crystal, space group, method, result
In3IBr2, "I4/mmm, #139", r2SCAN+rVV10, mean Bader effective charge QB of In 0.68 e; mean Bader effective charge QB of I -0.61 e; mean Bader effective charge QB of Br -0.72 e
CsAgBe2Cl6, "C2/c, #15", r2SCAN+rVV10, electron occupation of the 5p subshell per cesium atom 6.0; Cs 5p-band center vs. VBM (occupied states) -6.68 eV; electron occupation of the 4d subshell per silver atom 9.9; Ag 4d-band center vs. VBM (occupied states) -1.47 eV; electron occupation of the 3p subshell per chlorine atom 5.5; Cl 3p-band center vs. VBM (occupied states) -2.30 eV